Simulation summary

- K3La2NdO6 [C2/m]: HSE06 hybrid DFT (remark: 4f levels left out) calculated band gap 5.20 eV
- Cu2 Mn1 Se4 Si1 [I4̄2m]: HSE06 hybrid DFT calculated band gap 1.99 eV